{"formula": "amorphous HfO2 surface with OH at an areal density of 6.7 nm⁻²", "case": "C atom (bonded to 3 H and In; one of 3 alike) of intact adsorbed InMe3, coverage 0.84 per nm²", "xc": "PBEsol ΔSCF on r2SCAN+rVV10 geometries", "remark": "its lab check passed, but had no case like this; one small patch, and a learned potential made the glass", "core-level C 1s binding energy (from the vacuum level of the adsorbate-free surface, calibrated to one measured line) [eV]": 287.36}
{"formula": "gas-phase reaction SnH2Br2 → SnH2Br + Br", "xc": "PBE0-D3(BJ)", "Sn-Br distance to the leaving ligand in the reactant [Å]": 2.466, "total Wiberg-Mayer bond order to the leaving ligand": 0.89, "relaxed force constant of the bond that breaks [N/m]": 194, "Bader charge on the leaving ligand in the reactant [e]": -0.51, "electronic dissociation energy to unrelaxed fragments [kJ/mol]": 344}
{"formula": "Sc at the symmetric tilt GB in hcp Ru with boundary plane (11-21) and tilt axis [1-100]", "case": "1.19 solute atoms per nm²", "xc": "RPBE", "remark": "the same calculation in r2SCAN missed its lab check", "segregation energy from its most stable site in bulk Ru (negative if bound) (most stable site) [eV]": -0.54}
{"formula": "amorphous phase of In-Ga-Zn-O with 1:1:2 cation stoichiometry", "case": "O atom (bonded to 1 In, 1 Ga and 1 Zn at 1.83 to 2.11 Å), defect-free, quenched sample 2", "xc": "r2SCAN with semicore states", "remark": "such values missed their lab check; a learned potential made the glass", "quadrupole coupling C_Q of ¹⁷O [MHz]": 5.87}